V3Mn (space group Cmmm), +2.4% uniaxial strain along [001], other dimensions held
functional: r2SCAN meta-GGA
D(E) averaged from about 0.2 eV below to about 0.2 eV above E_F: 0.982 states/eV per atom

Pt (space group Fm-3m)
functional: AM05
D(E) averaged from about 0.2 eV below to about 0.2 eV above E_F: 1.775 states/eV per atom
average Fermi velocity: 4.388 10⁵ m/s
Voigt–Reuss–Hill shear modulus: 68.66 GPa
Hill Young's modulus E_H: 191.1 GPa
C11: 363.9 GPa
C12: 258.7 GPa
expt.: shear modulus = 64 GPa (approximate, sample dependent), Young's modulus = 172 GPa (in tension), C11 = 346.7 GPa (fcc, 298 K), C12 = 250.7 GPa (fcc, 298 K)

Ga2AgHf (space group P4/mmm, tetragonal), +1.5% biaxial strain in the (001) plane
functional: DFT (PBEsol)
D(E) averaged from about 0.2 eV below to about 0.2 eV above E_F: 0.333 states/eV per atom
average Fermi velocity: 6.927 10⁵ m/s

Ru3ZrC (space group Pm-3m, cubic)
functional: SCAN
D(E) averaged from about 0.2 eV below to about 0.2 eV above E_F: 0.269 states/eV per atom

Pd (space group Im-3m)
functional: revPBE
D(E) averaged from about 0.2 eV below to about 0.2 eV above E_F: 1.242 states/eV per atom
average Fermi velocity: 4.888 10⁵ m/s

hcp V (space group P63/mmc)
functional: r2SCAN meta-GGA
D(E) averaged from about 0.2 eV below to about 0.2 eV above E_F: 1.711 states/eV per atom
average Fermi velocity: 3.242 10⁵ m/s

Sn4ZnTe5 (space group I4/mmm)
functional: DFT (PBEsol)
D(E) averaged from about 0.2 eV below to about 0.2 eV above E_F: 0.151 states/eV per atom

L11 CuNi
functional: DFT (PBE)
remark: doubtful
D(E) averaged from about 0.2 eV below to about 0.2 eV above E_F: 0.842 states/eV per atom

Cu2AgCo (space group P4/mmm, tetragonal)
functional: DFT-LDA
D(E) averaged from about 0.2 eV below to about 0.2 eV above E_F: 0.879 states/eV per atom
spin polarisation of the electronic states near the Fermi level: -68.79 %
largest local magnetic moment (spin contribution): 1.396 μB

anti-CdI2-type Ti2O (space group P-3m1), -1.5% biaxial strain in the (0001) plane
functional: DFT (PBE)
D(E) averaged from about 0.2 eV below to about 0.2 eV above E_F: 0.368 states/eV per atom
strain energy per atom: 6.187 meV/atom
mean in-plane stress (negative in compression): -5.322 GPa

TiW6 (space group Fmmm), +2.4% biaxial strain in the (001) plane
functional: DFT (PBEsol)
D(E) averaged from about 0.2 eV below to about 0.2 eV above E_F: 0.615 states/eV per atom
strain energy per atom: 25.86 meV/atom
mean in-plane stress (negative in compression): 10.56 GPa

TiWSe2Te2 (space group P-6m2, hexagonal)
functional: rev-vdW-DF2
D(E) averaged from about 0.2 eV below to about 0.2 eV above E_F: 0.471 states/eV per atom

GaIr4Zr2Sr2 (space group C2/m, monoclinic)
functional: LDA (VWN)
D(E) averaged from about 0.2 eV below to about 0.2 eV above E_F: 0.589 states/eV per atom

PdHfTe4 (space group P2/m, monoclinic)
functional: LAK
D(E) averaged from about 0.2 eV below to about 0.2 eV above E_F: 0.390 states/eV per atom

CsCl-type ruthenium aluminide
functional: r2SCAN meta-GGA
D(E) averaged from about 0.2 eV below to about 0.2 eV above E_F: 0.749 states/eV per atom
average Fermi velocity: 5.859 10⁵ m/s
Drude plasma energy ħω_p averaged over directions: 8.019 eV
(ρλ)_avg over directions: 5.544 10⁻¹⁶ Ω m²

Ti2CN (space group Pmm2, orthorhombic), -1.2% biaxial strain in the (100) plane
functional: PW91
D(E) averaged from about 0.2 eV below to about 0.2 eV above E_F: 0.742 states/eV per atom
average Fermi velocity: 2.345 10⁵ m/s